DFT results

Task: estimate the MACE-MPA-0 (machine-learned potential) result for orthorhombic CoRuGeSi (#31).
Answer: bulk modulus K 164 GPa

Q: What does PET-OMAD-S (machine-learned potential) give for cubic SrHfO3?
A: The bulk modulus K is 168 GPa.

Task: estimate the SevenNet-l3i5 (machine-learned potential) result for rhombohedral LiBiO3 (#167).
Answer: bulk modulus K 96 GPa

Task: estimate the MACE-MPA-0 (machine-learned potential) result for rhombohedral Hf5CB4 (#166).
Answer: bulk modulus K 191 GPa